First-principles data

Within r²SCAN on HSE06 geometries, Sn on Si's site next to interstitial C in diamond cubic Si [Fd-3m] (charge -1, spin 1/2, about Cs symmetry, nucleus: Si with 1 C at 1.79 Å, 2 Si at 2.31 Å and 1 Sn at 2.62 Å, 2.67 Å from the atom with the most spin) (remark: probably depends on the cell's size) is found to have a net spin on the atom (in its Voronoi cell) of 0.027 electrons. W at an interstitial site (Wᵢ) in 4H-carborundum (4H polytype, charge +1, spin 1/2, about C3v symmetry, nucleus: C with 4 Si at 1.88 to 2.00 Å and 1 W at 2.31 Å, 2.31 Å from the atom with the most spin, mean of 3 alike) was studied in r²SCAN on HSE06 geometries, where its net spin on the atom (in its Voronoi cell) equals 0.008 electrons.